* ZnGeAs2 (R3m), +1.8% shear strain between [1-100] and [0001]: DFT (r2SCAN) mean distance to the closest neighbouring atom 2.421 Å, minimum first-shell distance around Zn 2.386 Å, largest Zn–ligand distance in the first coordination shell 2.537 Å